First-principles data

Calculations on a slab model of the (110) surface of Cu2 Ru1 Y8 (about 10 Å thick (on the ordered crystal's own axes), with Lu for the outermost Y) with DFT-r2SCAN yield a calculated band gap of 0.0 eV.